When 4 layers of GaSe stacked AbbA CaaC AccA CaaC (anion sites in capitals) (stacking written from the bottom layer up, anion sites capitalized) is calculated with rev-vdW-DF2 (remark: not checked against measurements; sensitive to the choice of valence shells), the spacing between the facing atomic planes of layers 1 and 2 (from the bottom) is 3.205 Å, the spacing between the facing atomic planes of layers 2 and 3 (from the bottom) is 3.246 Å and the spacing between the facing atomic planes of layers 3 and 4 (from the bottom) is 3.255 Å.